Task: estimate the r2SCAN meta-GGA result for Zr on the Ti site (Zr_Ti) in monoclinic TiV₅ (C2/m, #12) (1 in 4).
Answer: cell parameter a 4.359 Å, b lattice parameter 12.80 Å, c 3.038 Å, avg. dopant–NN distance (14 neighbors) 2.900 Å and relative change in volume per atom 1.739 %

Task: estimate the r2SCAN meta-GGA result for Ga on the In site (Ga_In) in pyrochlore-type In₂Si₂O₇ (1 in 8).
Answer: cell parameter a 9.415 Å, avg. dopant–NN distance (2 neighbors) 1.886 Å and relative change in volume per atom -0.853 %

Task: estimate the r²SCAN+D3(BJ) result for trigonal AlIn₁₄Ga₉Se₂₄ (P31m, #157).
Answer: cell parameter a 6.763 Å and c 33.21 Å

Q: What does r²SCAN+D3(BJ) give for monoclinic ordered AlSCl₀.₅Br₀.₅ (Cm, #8)?
A: The cell parameter a is 13.87 Å, the b lattice parameter is 3.673 Å and the c is 6.604 Å.

Q: What does r2SCAN meta-GGA give for B on the S site (B_S) (4-fold site) in Chevrel-phase Mo₃S₄ (1 in 16)?
A: The cell parameter a is 9.408 Å, the c is 10.74 Å, the avg. dopant–NN distance (4 neighbors) is 2.172 Å and the relative change in volume per atom is 0.285 %.

Q: What does r2SCAN meta-GGA give for Mg on the Ge site (Mg_Ge) in tetragonal Hf₂Ge (I4/mcm, #140) (1 in 8)?
A: The cell parameter a is 6.634 Å, the c is 5.287 Å, the avg. dopant–NN distance (10 neighbors) is 2.842 Å and the relative change in volume per atom is 1.565 %.

Q: What does r2SCAN meta-GGA give for monoclinic ordered Sn₀.₃₇₅Ge₀.₄₃₇₅Si₀.₁₈₇₅ (Pm, #6)?
A: The cell parameter a is 7.308 Å, the b lattice parameter is 4.216 Å and the c is 13.85 Å.

Task: estimate the r2SCAN meta-GGA result for N on the Ge site (N_Ge) (site 2 of 7) in rhombohedral SnGe₁₁ (R3, #146) (1 in 44).
Answer: cell parameter a 6.965 Å, c 19.93 Å, avg. dopant–NN distance (4 neighbors) 2.143 Å and relative change in volume per atom -2.148 %

Task: estimate the DFT (PBEsol) result for Ga on the Si site (Ga_Si) (site 3 of 3) in tetragonal Sr₂MnPt₃Si₄ (P-4m2, #115) (25% Ga).
Answer: cell parameter a 4.217 Å, c 10.25 Å, avg. dopant–NN distance (5 neighbors) 2.562 Å and relative change in volume per atom 2.349 %

Q: What does r2SCAN meta-GGA give for As on the Sn site (As_Sn) in tetragonal Cu₂HgSnS₄ (I-42m, #121) (1 in 4)?
A: The cell parameter a is 5.579 Å, the c is 10.89 Å, the avg. dopant–NN distance (4 neighbors) is 2.399 Å and the relative change in volume per atom is -0.693 %.

Q: What does r²SCAN+rVV10 give for rhombohedral Pb₂SeBr₂ (R-3m, #166)?
A: The cell parameter a is 4.368 Å, the c is 29.64 Å, the mass per unit volume is 6.644 g/cm³, the average nearest-neighbor distance is 3.048 Å and the average distance d_avg from Se to the 6 nearest atoms is 3.087 Å.

Q: What does r2SCAN meta-GGA give for Te substituting for Se (site 2 of 3) in Ba2GeSe4 (P21/m) (1 in 16)?
A: The cell parameter a is 7.137 Å, the b lattice parameter is 7.154 Å, the c is 9.241 Å, the ⟨dNN⟩ at the dopant site is 2.574 Å and the relative change in volume per atom is 1.319 %.